Task: estimate the RPBE result for D022 titanium trialuminide [I4/mmm] (TiAl3 prototype, Pearson symbol tI8) (remark: not checked against measurements).
Answer: Fermi surface area summed over both spins 20.8 Å⁻², mean Fermi velocity 5.20 ×10⁵ m/s and density of states at the Fermi level 0.437 states/(eV atom)

Task: estimate the r²SCAN+SOC result for cubic Laves phase HfMo2 (remark: not checked against measurements).
Answer: Fermi surface area summed over both spins 25.1 Å⁻², mean Fermi velocity 6.48 ×10⁵ m/s and density of states at the Fermi level 0.472 states/(eV atom)

Task: estimate the HSE result for Ni2In3 [P-3m1] (remark: not checked against measurements).
Answer: Fermi surface area summed over both spins 22.5 Å⁻², mean Fermi velocity 10.2 ×10⁵ m/s and density of states at the Fermi level 0.255 states/(eV atom)

Q: What does r²SCAN+SOC give for CrB-type vanadium monoboride (remark: not checked against measurements)?
A: The Fermi surface area summed over both spins is 22.7 Å⁻², the mean Fermi velocity is 4.65 ×10⁵ m/s and the density of states at the Fermi level is 0.286 states/(eV atom).